orthorhombic KHg₆ [Pnma, No. 62] | r2SCAN meta-GGA | E_f: -0.2 eV per atom
Y7Ni3 [P63mc] | r2SCAN meta-GGA | E_f: -0.2 eV per atom